DFT results

Zr3Pt3ZnAl2, (010) film, about 12 Å thick ({10-10} on the underlying hexagonal axes); r2SCAN meta-GGA; work function 3.99 eV
NiCu$_{2}$Al$_{2}$ (010) (Cm), 5.3 Å film; vdW-DF3-opt2; work function 4.62 eV
HfTi$_{2}$AlN (110) (Cmcm), 8.9 Å film; HSE06 hybrid DFT; work function 3.47 eV
Mo$_{4}$InGeC$_{2}$ (11$\bar{2}$0) (P$\bar{6}$m2), 6.2 Å film; HSE06 hybrid DFT; work function 4.05 eV
WGeAs (100) (C2/m), 12.0 Å film; BEEF-vdW; work function 5.03 eV
Ti$_{2}$Zn$_{5}$Si (100) (Pbam), 10.9 Å film; rev-vdW-DF2; work function 3.56 eV
ordered Hf$_{0.5}$Ti$_{0.5}$Se$_{1.25}$Te$_{0.75}$ (Pm), freestanding sheet, 2 layers; rVV10; work function 5.14 eV
MgPd$_{2}$Cu (110) (Fm$\bar{3}$m), 6.4 Å film; DFT-LDA; work function 4.55 eV
YCu$_{2}$Si$_{2}$, (100)-oriented slab, about 8 Å thick, with Ag for the outermost Cu; DFT (PBEsol); work function 4.42 eV
CaZn2GaAl (Imm2), (100) surface, 6.1 Å film; vdW-DF-cx; work function 3.32 eV
AlB2-type vanadium diboride (10$\bar{1}$1) (P6/mmm), 15.6 Å film; r2SCAN meta-GGA; work function 4.69 eV; vs observed: VB2 (P6/mmm): work function = 3.88 eV (probably effective work function, type uncertain, thermionic emission)
Ta$_{3}$WSe$_{8}$ (Cm), freestanding sheet, 1 layer; r2SCAN+D3(BJ); work function 5.45 eV
Ni$_{6}$Zn$_{8}$Ga (0001) (R$\bar{3}$), 9.7 Å film; HSE06 hybrid DFT; work function 4.02 eV
FePdSb$_{4}$ (010) (P2$_{1}$/c), 9.5 Å film; WC (remark: doubtful: the cells may differ in a second way, such as a distortion that only some of them made, so their differences needn't come from the stated change); work function 4.30 eV
A15 molybdenum (001), 3.1 Å film; r2SCAN meta-GGA; work function 4.23 eV; vs observed: Mo (bcc, Im-3m): work function = 4.53 eV (single crystal, (001) face)
LaPdAuGe2 (P4/nmm), (100) surface, 4.4 Å film; vdW-DF-cx; work function 4.05 eV
HfVSe$_{4}$ (P2$_{1}$/m), freestanding sheet, 2 layers; HSE06+D3(BJ) (remark: doubtful: the cells may be in different spin or electronic states, so their differences needn't come from the stated change); work function 6.10 eV
manganese aluminum (110) (Pm$\bar{3}$m), 14.4 Å film; HSE06 hybrid DFT; work function 4.27 eV
HfRh$_{6}$Al$_{5}$ (010) (Cmmm), 18.9 Å film; r2SCAN+SOC; work function 4.96 eV
Co4Pt5Ni (P4/mmm), (110) surface, 3.8 Å film; r2SCAN meta-GGA; work function 5.21 eV
LaScNi$_{2}$Si$_{2}$, (11$\bar{2}$0)-oriented slab, about 8 Å thick (on the ordered crystal's own axes), with Lu for the outermost La; HSE06 hybrid DFT; work function 4.36 eV
TaWMoSe$_{6}$ (Cm), freestanding sheet, 1 layer; optB88-vdW; work function 5.66 eV
Sc$_{2}$Cu$_{2}$In (100) (P4/mbm), 14.3 Å film; r2SCAN+SOC; work function 3.42 eV
Rb$_{2}$PtAs$_{2}$ (100) (Cmcm), 9.9 Å film; r2SCAN meta-GGA (remark: doubtful); work function 2.50 eV
Y$_{6}$GaSn$_{2}$ (10$\bar{1}$0) (P$\bar{6}$2m), 21.3 Å film; BEEF-vdW; work function 3.15 eV
Ba$_{4}$Sr$_{4}$Ca$_{5}$ (101) (I4/m), 16.5 Å film; HSE06 hybrid DFT; work function 2.56 eV
columbium, (111)-oriented slab, about 11 Å thick, with W for the outermost Nb; TASK; work function 4.80 eV
Ni$_{6}$Zn$_{2}$N (111) (Fm$\bar{3}$m), 8.3 Å film; r2SCAN meta-GGA; work function 5.37 eV
NiAgCu$_{2}$ (11$\bar{2}$0) (R3m), 7.9 Å film; DFT-LDA; work function 4.45 eV
Ag$_{2}$Al (010) (P2$_{1}$/m), 8.9 Å film; DFT (PBEsol); work function 4.31 eV
Sc$_{2}$Cu$_{2}$Bi (101) (P4/mbm), 10.0 Å film; vdW-DF3-opt2; work function 3.61 eV
Ni$_{2}$Ga$_{2}$Al, (11$\bar{2}$0)-oriented slab, about 8 Å thick (on the ordered crystal's own axes), with Sn for the outermost Al; DFT-LDA; work function 4.81 eV